First-principles data

With rev-vdW-DF2, we obtain for solid Ag3(C5ClF6N2)3 (C5ClF6N2 has SMILES FC(F)(F)c1n[n-]c(C(F)(F)F)c1Cl) (molecular crystal, space group Pbca, 8 formula units per primitive cell, an ordered model of a disordered crystal) an average Ag–N bond length of 2.089 Å, a shortest non-bonded F...C distance between molecules of 2.98 Å, a shortest non-bonded Cl...F distance between molecules of 3.04 Å, a shortest non-bonded F...N distance between molecules of 2.94 Å and a shortest non-bonded Ag...F distance between molecules of 3.01 Å.